Calculated properties

Formula  Symmetry  Method  Result
CeMgN2  Pnma  DFT (r2SCAN)  hole eff. mass (a direction) 0.58 m_0; hole effective mass along the b axis 5.5 m_0; effective hole mass along the crystallographic c axis 18 m_0
C22H28CoN2O10  P-1  r2SCAN+rVV10  hole eff. mass (a direction) 13 m_0
double perovskite Sr2NiIrO6  P21/c  r2SCAN+U  out-of-plane hole effective mass (⊥ ab) 3.2 m_0; hole effective mass along the b axis 9.2 m_0; hole eff. mass (a direction) 13 m_0
KNaPdF6  P312  DFT (r2SCAN)  hole effective mass m_h* in the (001) plane 18 m_0; effective hole mass along the crystallographic c axis 11 m_0
CaSnF6  R-3  DFT (r2SCAN)  hole effective mass m_h* in the (001) plane 16 m_0; effective hole mass along the crystallographic c axis 15 m_0
FePdBr4  I-4  r2SCAN+U+rVV10  hole effective mass m_h* in the (001) plane 5.4 m_0; effective hole mass along the crystallographic c axis 3.0 m_0
CdIn2F4  I4/mmm  r2SCAN+rVV10  hole effective mass m_h* in the (001) plane 1.2 m_0; effective hole mass along the crystallographic c axis 0.29 m_0
Ba2Al2O5  Imma  DFT (r2SCAN)  hole eff. mass (a direction) 0.98 m_0; effective hole mass along the crystallographic c axis 2.8 m_0
SrCaMgSbP  Cmc21  r2SCAN+rVV10  hole eff. mass (a direction) 0.25 m_0; effective hole mass along the crystallographic c axis 2.2 m_0; hole effective mass along the b axis 4.6 m_0
C6H18B3Cl6N3Si3  R3c  r2SCAN+rVV10  effective hole mass along the crystallographic c axis 11 m_0
La3BiSe6  Cmc21  r2SCAN+rVV10  hole eff. mass (a direction) 0.93 m_0; effective hole mass along the crystallographic c axis 2.5 m_0; hole effective mass along the b axis 9.9 m_0
LaNpN3  Imma  DFT (r2SCAN)  effective hole mass along the crystallographic c axis 0.60 m_0; hole effective mass along the b axis 1.1 m_0; hole eff. mass (a direction) 1.4 m_0
Cs2KPaF8  I-4m2  DFT (r2SCAN)  hole effective mass m_h* in the (001) plane 30 m_0
Ba2AuN  R-3m  r2SCAN+rVV10  hole effective mass m_h* in the (001) plane 0.67 m_0; effective hole mass along the crystallographic c axis 0.55 m_0
Na3Li2AgCl6  C2/m  DFT (r2SCAN)  hole eff. mass (4° from [101]) 2.2 m_0; hole effective mass along the b axis 6.6 m_0; hole eff. mass (4° from [10−1]) 41 m_0
Ag2Cd(CO3)2  R-3  DFT (r2SCAN)  hole effective mass m_h* in the (001) plane 3.9 m_0; effective hole mass along the crystallographic c axis 7.3 m_0
Ca2Ag3Cl8  C2/m  r2SCAN+rVV10  hole effective mass along the b axis 7.9 m_0; effective hole mass along a direction tilted 17° from the normal to the b–c plane 9.6 m_0; valence-band hole effective mass at an angle of 17° to c 31 m_0
LuPaO4  P4/mmm  DFT (r2SCAN)  hole effective mass m_h* in the (001) plane 0.75 m_0; effective hole mass along the crystallographic c axis 3.3 m_0
Rb3K3NiBr8  R-3m  r2SCAN+U+rVV10  hole effective mass m_h* in the (001) plane 17 m_0; effective hole mass along the crystallographic c axis 35 m_0
CaV2O6  C2/m  DFT (r2SCAN)  hole effective mass at 14° from the normal to the ab plane 4.1 m_0; hole effective mass along the b axis 5.0 m_0; hole effective mass at 14 degrees from the crystallographic a direction 9.7 m_0
CoPuO4(OH)2  P-1  r2SCAN+U  m_h* (16° from b*) 1.4 m_0; valence-band hole effective mass at an angle of 15° to c 3.9 m_0; hole effective mass at 16 degrees from the crystallographic a direction 5.8 m_0
Ag(NO3)2  C2/c  r2SCAN+rVV10  hole eff. mass (5° from [10−1]) 1.0 m_0; hole effective mass along the b axis 2.2 m_0; hole eff. mass (3° from [101]) 2.7 m_0
Cs2H2Po  C2/c  r2SCAN+rVV10  hole effective mass at 16 degrees from the crystallographic a direction 2.5 m_0; hole effective mass along the b axis 3.1 m_0; hole effective mass at 16° from the normal to the ab plane 3.4 m_0
LiCd2CrF8  Cmmm  r2SCAN+U  hole eff. mass (a direction) 5.9 m_0; hole effective mass along the b axis 24 m_0; effective hole mass along the crystallographic c axis 25 m_0
Na5SbS4Cl2  Amm2  r2SCAN+rVV10  hole effective mass along the b axis 1.1 m_0; effective hole mass along the crystallographic c axis 2.9 m_0; hole eff. mass (a direction) 22 m_0
Tl3NdSb2Se6  C2/m  r2SCAN+rVV10  hole effective mass at 14 degrees from the crystallographic a direction 0.78 m_0; hole effective mass along the b axis 0.98 m_0; hole effective mass at 14° from the normal to the ab plane 1.9 m_0
Mn3VO6  Cmc21  r2SCAN+U  hole effective mass along the b axis 2.3 m_0; hole eff. mass (a direction) 3.8 m_0; effective hole mass along the crystallographic c axis 14 m_0
Sr2PrSbO6  P21/c  DFT (r2SCAN)  hole effective mass along the b axis 3.9 m_0; hole effective mass at 16° from the normal to the ab plane 4.0 m_0; hole effective mass at 16 degrees from the crystallographic a direction 5.4 m_0
C22H12F8N6NiO2  P-1  r2SCAN+rVV10  hole eff. mass (a direction) 3.2 m_0
MnS2O6F2  P-3  r2SCAN+U+rVV10  hole effective mass m_h* in the (001) plane 5.0 m_0
AlAs  P42/mnm  DFT (r2SCAN)  hole effective mass m_h* in the (001) plane 0.37 m_0; effective hole mass along the crystallographic c axis 1.4 m_0
SrIn2I4  C2/m  r2SCAN+rVV10  hole eff. mass (22° from [101]) 0.97 m_0; hole effective mass along the b axis 1.4 m_0; hole eff. mass (4° from [10−1]) 1.5 m_0